Simulation summary

Sc8FeCu2 [C2/m], (1 1 0) surface plane, 13.4 Å thick layer by LDA => density of states within about 0.2 eV of the Fermi level 1.103 states/eV per atom